Relaxed structures from a DFT study of the aqueous cleavage of the Si-Cl bond of Si(SiH3)3-Cl (a cluster model of silicon after a halogen's etch) by HF; 6 further explicit waters

They can include metastable forms and fragments. Learned potentials proposed many of the starting structures.

The reactants' complex (1 Cl, 1 F, 22 H, 6 O and 4 Si atoms, singlet), relaxed in B3LYP-D4 in a continuum of water:
34
pbc="F F F"
Si -0.369 1.732 -2.647
Si -0.874 -0.557 -2.759
Si 0.942 -2.007 -2.439
Si -2.869 -1.175 -1.69
Cl -1.451 -0.875 -4.832
F 0.954 3.238 1.128
O -0.256 -2.185 1.572
O 2.305 0.9 0.724
O -0.702 0.722 3.734
O -0.092 -0.13 -0.218
O 1.564 -0.603 2.905
O -1.011 1.904 1.329
H -0.485 2.348 -3.996
H 1.015 1.94 -2.151
H -1.314 2.425 -1.734
H 1.214 -2.778 -3.682
H 0.654 -2.972 -1.347
H 2.165 -1.24 -2.088
H -3.973 -0.333 -2.223
H -2.816 -1.018 -0.216
H -3.172 -2.595 -2.012
H 0.153 0.262 3.554
H 0.451 -1.777 2.123
H 0.142 -2.984 1.195
H 3.177 0.945 0.305
H 2.005 1.828 0.841
H -0.97 1.507 2.242
H -0.509 1.352 4.445
H -0.219 -0.914 0.373
H 0.833 0.156 -0.041
H 1.965 -0.071 2.175
H 2.294 -0.866 3.485
H 0.06 2.674 1.225
H -0.81 1.144 0.72

The products' complex (1 Cl, 1 F, 22 H, 6 O and 4 Si atoms, singlet), relaxed in B3LYP-D4 in a continuum of water:
34
pbc="F F F"
Si 0.274 0.088 2.779
Si 1.556 2.004 2.329
Si 0.476 3.622 1.008
Si 3.778 1.555 1.71
Cl 1.331 0.697 -0.37
F 1.697 2.747 3.829
O 1.359 -2.419 -0.242
O -1.011 -3.139 -0.93
O -2.666 -1.485 0.108
O -1.18 -2.738 -3.443
O -1.876 -0.143 -3.687
O -1.69 0.744 -1.085
H -1.006 0.079 2.027
H -0.064 0.062 4.233
H 1.02 -1.16 2.477
H -0.837 3.144 0.505
H 1.311 4.044 -0.146
H 0.219 4.834 1.839
H 4.689 2.022 2.797
H 4.017 0.1 1.527
H 4.166 2.271 0.469
H -0.731 0.778 -0.848
H 1.539 -2.66 0.681
H -0.067 -2.858 -0.642
H -1.086 -2.996 -1.951
H -1.677 -2.494 -0.48
H -2.365 -0.614 -0.261
H -2.543 -1.411 1.067
H -1.477 -1.795 -3.574
H 1.39 -1.43 -0.256
H -2.785 -0.009 -3.996
H -1.863 -3.289 -3.855
H -1.854 0.236 -2.775
H -2.043 1.613 -0.841

An intermediate (1 Cl, 1 F, 22 H, 6 O and 4 Si atoms, singlet), relaxed in B3LYP-D4 in a continuum of water:
34
pbc="F F F"
Si -0.223 1.711 3.377
Si 1.166 1.536 1.504
Si 0.596 2.797 -0.382
Si 3.42 1.002 1.825
Cl 1.986 3.873 2.355
F 0.617 -0.05 0.931
O 1.693 -1.342 -1.235
O -0.159 -2.822 -2.241
O -1.782 -3.353 -0.332
O -1.507 -1.252 -3.724
O -2.629 0.391 -1.909
O -1.98 -0.78 0.514
H -1.108 2.9 3.275
H 0.571 1.815 4.63
H -1.105 0.512 3.506
H -0.383 3.861 -0.038
H -0.032 1.943 -1.434
H 1.796 3.432 -0.988
H 3.818 1.186 3.245
H 3.691 -0.422 1.467
H 4.296 1.847 0.972
H -1.066 -0.504 0.734
H 1.339 -0.894 -0.438
H 2.466 -1.84 -0.926
H -0.785 -3.083 -1.467
H -0.705 -2.207 -2.871
H -1.907 -2.46 0.08
H -1.404 -3.913 0.363
H -2.22 -1.707 -4.199
H 0.595 -2.255 -1.841
H -2.159 1.239 -1.934
H -1.959 -0.632 -3.087
H -2.418 0.015 -1.02
H -2.517 -0.543 1.286

An intermediate (1 Cl, 1 F, 22 H, 6 O and 4 Si atoms, singlet), relaxed in B3LYP-D4 in a continuum of water:
34
pbc="F F F"
Si -0.303 2.469 -1.943
Si -0.802 0.189 -1.804
Si -3.04 -0.46 -1.608
Si 0.765 -1.383 -2.539
Cl -1.333 0.418 -4.268
F 0.227 -1.53 3.692
O 3.67 -1.075 0.52
O 1.88 0.886 0.97
O -0.705 -2.212 1.245
O -0.427 0.063 0.078
O 0.523 0.809 3.347
O -1.791 1.537 2.125
H -1.504 3.227 -2.38
H 0.793 2.703 -2.918
H 0.13 3.021 -0.627
H -3.302 -1.667 -2.434
H -3.929 0.637 -2.07
H -3.403 -0.78 -0.199
H 0.096 -2.479 -3.286
H 1.5 -2.002 -1.397
H 1.77 -0.744 -3.428
H -0.12 -2.874 0.844
H 0.364 -0.49 3.554
H 3.236 -1.728 -0.054
H 2.576 0.192 0.811
H 2.222 1.715 0.601
H -0.347 1.152 3.009
H -0.356 -2.071 2.156
H -0.543 -0.852 0.523
H 0.479 0.403 0.379
H 3.894 -1.568 1.326
H 1.127 0.894 2.568
H -1.865 2.481 1.916
H -1.487 1.117 1.295
